First-principles data

We ran r2SCAN on monoclinic intermetallic Ba3Ag4In4 (C2/m, #12) and found that its formation energy is -0.39 eV/atom.

When monoclinic cesium gadolinium copper sulfide (Cs2Gd4Cu4S9) (C2/m, #12) is calculated with HSE06, the calculated least direct gap is 1.75 eV.

When tetragonal lanthanum copper gallium germanide (LaCuGaGe2) (I-4m2, #119) is calculated with r2SCAN, the formation energy is -0.47 eV/atom.

When monoclinic intermetallic MnNi2PdPt (P2_1/m, #11) is calculated with r2SCAN, the electrons per atom (filled shells, Pt 5d) is 9.1 and the band centre from the Fermi level (filled shells, Pt 5d) is -3.54 eV.

When orthorhombic cadmium beryllium sulfide (CdBeS2) (Pmc2_1, #26) is calculated with r2SCAN, the energy above hull is 63 meV/atom, the cohesive energy is 3.65 eV/atom and the density is 4.00 g/cm³.

We ran r2SCAN+rVV10 shifted to the HSE06 gap on cubic rubidium potassium bismuth selenide (RbK2BiSe3) (P2_13, #198) and found that its refractive index at long wavelengths is 2.20, its electronic permittivity is 4.84, its refractive index at 589 nm is 2.39, its Abbe number is 6.9, its onset of direct absorption at 1 per μm is 3.00 eV and its calculated onset above band gap is 0.01 eV.

When rhombohedral Sr2Am(PO4)2 (R-3m, #166) is calculated with r2SCAN, the sizes of spin moments (with spin-orbit coupling, Am) is 6.26 μB and the net spin moment (with spin-orbit coupling) is 6.87 μB per formula unit.

We ran r2SCAN+rVV10 on monoclinic rubidium cerium plutonium telluride (Rb3Ce2PuTe6) (C2/m, #12) and found that its calculated least direct gap is 0.92 eV and its calculated band gap with spin-orbit coupling is 0.56 eV.